| compound | space group | system | method | remark | energy per atom referenced to the Cm-ordered phase with 67% unlike pairs [meV/atom] |
|---|---|---|---|---|---|
| Ag2CdSnSTe3 | Cc | - | DFT-LDA | doubtful: it includes the strain energy of another functional's geometry | 2.147 |
| monoclinic HgLi2S3SeSi | Cc | - | SCAN0 | doubtful: it includes the strain energy of another functional's geometry | 4.141 |
| triclinic Ag2SSe3SiZn | P1 | - | PET-OMAD-S (machine-learned potential) | - | -29.74 |
| MgCu2SiSSe3 | P1 | P1 order with 50% unlike pairs | hybrid DFT (HSE06) | - | 14.56 |
| triclinic HgLi2SSe3Si | P1 | ordered, space group P1, 67% unlike pairs | DFT (r2SCAN) | - | 2.759 |